Simulation summary

Formula, System, Theory, Mean distance from N to 4 Zn neighbours (for the defect's N) [Å], Mean distance from Li to 2 O neighbours (for the defect's Li) [Å]
ZnO, "pair made of O-site N and interstitial Li (N_{O}–Li_{i}), charge state 0, Cs symmetry", HSE06 at r2SCAN's lattice, 1.945, 1.903